First-principles data

r²SCAN predicts that TmRu2Ge2 (I4/mmm) has a mean Bader charge (Tm) of 1.74 e, a mean Bader charge (Ru) of -0.68 e and a mean Bader charge (Ge) of -0.19 e.